We ran DFT (PBE) on MnOTe (#44) (-1% biaxial strain in the (001) plane) and found that its total magnetic moment per atom is 0.00 μB per atom.
When VPt2S3Se3 (#156) is calculated with DFT (r2SCAN), the total magnetic moment per atom is 0.13 μB per atom.
When nickel (Ni) is calculated with DFT (r2SCAN), the total magnetic moment per atom is 0.77 μB per atom. In experiments on it, the saturation moment per atom is 0.6 μB (bulk).
We ran DFT (PBEsol) on WCu2Al (#225) (remark: doubtful) and found that its total magnetic moment per atom is 0.15 μB per atom.
We ran DFT (r2SCAN) on LiNiTiO4 (#15) and found that its total magnetic moment per atom is 0.14 μB per atom.
We ran DFT (LDA) on ReSnS2Te2 (#187) and found that its total magnetic moment per atom is 0.00 μB per atom.
We ran r2SCAN+rVV10 on corundum divanadium trioxide (#167) and found that its total magnetic moment per atom is 0.80 μB per atom.
We ran DFT (PBE) on iron monosulfide (FeS) (#194) (remark: doubtful) and found that its total magnetic moment per atom is 0.10 μB per atom.
We ran DFT (LDA) on TaCo (#221) and found that its total magnetic moment per atom is 0.00 μB per atom.
When BaSrRu2O6 (P4/mmm) (-1.5% biaxial strain in the (001) plane) is calculated with DFT (LDA) (remark: doubtful), the total magnetic moment per atom is 0.26 μB per atom.
When SmLaRh2Pt2 (Imm2) is calculated with DFT (PBEsol), the total magnetic moment per atom is 0.95 μB per atom.
We ran DFT (r2SCAN) on VSnS3Se (#156) and found that its total magnetic moment per atom is 0.18 μB per atom.